{"compound": "Al2SiTe", "space_group": "I-42d", "method": "HSE06+D3", "net moment [μB/atom]": 0.00}
{"compound": "CuHg2InS4", "space_group": "Pmn21, No. 31", "method": "r2SCAN+rVV10", "net moment [μB/atom]": 0.00}
{"compound": "Li2BaMg3", "space_group": "P6/mmm, No. 191", "method": "r2SCAN+rVV10", "net moment [μB/atom]": 0.11}
{"compound": "Ta2Cr3Si", "space_group": "P63/mmc, No. 194", "method": "optB88-vdW", "net moment [μB/atom]": 0.00}